First-principles data

* β-Mo2HfO8 in C2/c, point defect Se_O (3-fold site), 1 out of 32: HISS calculated largest gap near E_F 2.830 eV, calculated highest occupied to lowest unoccupied eigenvalue gap 2.830 eV
* rhombohedral Hg3MgS3Se in R3m: HSE06 calculated largest gap near E_F 0.490 eV, calculated highest occupied to lowest unoccupied eigenvalue gap 0.490 eV
* tetragonal Sn2CdBeAs4 in I-42m: r2SCAN+D3(BJ) calculated largest gap near E_F 0.354 eV, calculated highest occupied to lowest unoccupied eigenvalue gap 0.354 eV
* orthorhombic B4PAsSb2 in Pmm2, point defect P_Sb[0] (site 1 of 2), supercell of 64 atoms: HSE06 calculated largest gap near E_F 1.031 eV, calculated highest occupied to lowest unoccupied eigenvalue gap 1.031 eV
* triclinic NbAgCs2S4 in P-1: HSE06 calculated largest gap near E_F 3.223 eV, calculated highest occupied to lowest unoccupied eigenvalue gap 3.223 eV
* orthorhombic Pb4S3Se in Cmmm, point defect Se_S[0] (site 2 of 2), supercell of 32 atoms: HSE06 calculated largest gap near E_F 0.770 eV, calculated highest occupied to lowest unoccupied eigenvalue gap 0.770 eV
* monoclinic AlGaBN3 in Cc, point defect V_Al[0], supercell of 36 atoms: DD-r2SCANH calculated largest gap near E_F 2.515 eV, net spin magnetization integrated over the cell 3 μB, maximum atom-resolved spin moment 0.604 μB
* orthorhombic TiCl2 in Fmm2, point defect Zr_Ti, 1 out of 12: HSE06+D3(BJ) calculated largest gap near E_F 1.285 eV, calculated highest occupied to lowest unoccupied eigenvalue gap 1.285 eV
* orthorhombic Zn2CdMgTe4 in Amm2, point defect In_Zn, 1 out of 8: LDA calculated largest gap near E_F 0.737 eV, calculated highest occupied to lowest unoccupied eigenvalue gap 0.000 eV
* La3BiO3 in C2/m: DD-RSH-CAM calculated largest gap near E_F 1.138 eV, calculated highest occupied to lowest unoccupied eigenvalue gap 1.138 eV
* Mo4S5Se2Te, point defect Sb_Se (site 2 of 2) in a sheet, 1 out of 8: HSEsol calculated largest gap near E_F 1.248 eV, net spin magnetization integrated over the cell 1 μB, maximum atom-resolved spin moment 0.234 μB
* Cs2SnHg2Te4 in P-1, neutral Hg-on-Sn antisite, 36-atom cell: HSE06 calculated largest gap near E_F 1.007 eV, calculated highest occupied to lowest unoccupied eigenvalue gap 1.007 eV
* monoclinic YKRb2F6, point defect V_Y[0], supercell of 40 atoms: HSE06 calculated largest gap near E_F 3.968 eV, calculated highest occupied to lowest unoccupied eigenvalue gap 0.605 eV, net spin magnetization integrated over the cell 3 μB, maximum atom-resolved spin moment 0.527 μB
* triclinic BiBaBO4 in P-1, point defect V_O[0] (site 1 of 3), supercell of 28 atoms: rSCAN calculated largest gap near E_F 1.769 eV, calculated highest occupied to lowest unoccupied eigenvalue gap 1.769 eV
* β-Sr2SiO4, point defect Ge_O (site 3 of 4), 1 out of 16: DD-RSH-CAM calculated largest gap near E_F 3.660 eV, calculated highest occupied to lowest unoccupied eigenvalue gap 3.660 eV
* Ga4Al2P3Sb3 in Cm: vdW-DF-cx calculated largest gap near E_F 0.554 eV, calculated highest occupied to lowest unoccupied eigenvalue gap 0.554 eV
* La2ScAlO6 in P21/c, Ca substituting for Sc, 1 in 4: HSE06 calculated largest gap near E_F 5.788 eV, calculated highest occupied to lowest unoccupied eigenvalue gap 0.000 eV, maximum atom-resolved spin moment 0.107 μB
* Cd5HgS3Se3 in P3m1, neutral Se vacancy (next to 1 Cd and 3 Hg), 48-atom cell: TASK calculated largest gap near E_F 0.839 eV, calculated highest occupied to lowest unoccupied eigenvalue gap 0.839 eV
* rhombohedral Zn3Mg2Se4Te in R3m, point defect V_Mg[0] (next to 1 Se and 3 Te), supercell of 40 atoms: HSE06 (remark: doubtful) calculated largest gap near E_F 1.589 eV
* Sr2LaTaO6 in P21/c: DD-PBE0 calculated largest gap near E_F 6.014 eV, calculated highest occupied to lowest unoccupied eigenvalue gap 6.014 eV
* tetragonal Hf2Ba3O7 in I4/mmm, point defect Ca_Ba (9-fold site), 1 out of 6: DD-PBE0 calculated largest gap near E_F 5.694 eV, calculated highest occupied to lowest unoccupied eigenvalue gap 5.694 eV
* monoclinic Al5In2P2As5 in Cm, point defect V_As[0] (site 4 of 5), supercell of 42 atoms: HSE06 (remark: doubtful: the run may have ended in a false, metastable or unconverged electronic or spin state) calculated largest gap near E_F 0.818 eV, calculated highest occupied to lowest unoccupied eigenvalue gap 0.000 eV, net spin magnetization integrated over the cell 0.500 μB, maximum atom-resolved spin moment 0.058 μB
* RhSbSe4, two-dimensional (2D) nanosheet: HISS calculated largest gap near E_F 1.327 eV, calculated highest occupied to lowest unoccupied eigenvalue gap 1.327 eV
* orthorhombic Hf2N2Se in Immm, point defect Bi_Se, 1 out of 5: HISS calculated largest gap near E_F 1.221 eV, calculated highest occupied to lowest unoccupied eigenvalue gap 1.221 eV, net spin magnetization integrated over the cell 1 μB, maximum atom-resolved spin moment 0.376 μB
* hexagonal Zn3Sr4F14 in P-62m, point defect O_F (site 4 of 4), 1 out of 28: r2SCAN+rVV10 calculated largest gap near E_F 4.787 eV, calculated highest occupied to lowest unoccupied eigenvalue gap 0.000 eV
* orthorhombic Ga8AsSb7 in Amm2, point defect As_Sb[0] (site 3 of 4), supercell of 32 atoms: r2SCANh calculated largest gap near E_F 0.653 eV, calculated highest occupied to lowest unoccupied eigenvalue gap 0.653 eV
* rhombohedral Cd3MgS2Se2 in R3m: r2SCAN+D4 calculated largest gap near E_F 1.373 eV, calculated highest occupied to lowest unoccupied eigenvalue gap 1.373 eV
* monoclinic TiSrP2O8 in C2/c, point defect As_P, 1 out of 8: r2SCAN+D3(BJ)-ATM calculated largest gap near E_F 3.276 eV, calculated highest occupied to lowest unoccupied eigenvalue gap 3.276 eV [expt.: undoped TiSrP2O8 (phase not stated): optical gap = 3.6 eV (UV absorption edge, UV-Vis absorption)]
* Pb3CdSn2S6 in P-1, neutral Cd-on-Sn antisite, 36-atom cell: TPSSh (remark: doubtful: the k-points may have missed a band edge, or a crossing of bands) calculated largest gap near E_F 0.807 eV, calculated highest occupied to lowest unoccupied eigenvalue gap 0.807 eV
* Sr4GeS5 in I4: revM11 calculated largest gap near E_F 7.951 eV, calculated highest occupied to lowest unoccupied eigenvalue gap 7.951 eV
* tetragonal Sn2HfSiO8 in I-4m2, point defect V_Hf[0], supercell of 48 atoms: HSE12 calculated largest gap near E_F 2.223 eV, calculated highest occupied to lowest unoccupied eigenvalue gap 0.000 eV, net spin magnetization integrated over the cell 4 μB, maximum atom-resolved spin moment 0.473 μB
* tetragonal AuCuCs2Br6 in I4/mmm, point defect Ba_Cs, 1 out of 8: HSE06 calculated largest gap near E_F 1.998 eV, calculated highest occupied to lowest unoccupied eigenvalue gap 0.000 eV